DFT-HSE06 predicts that orthorhombic Ag3AlS4 [Fmm2] has a calculated band gap of 0.00 eV.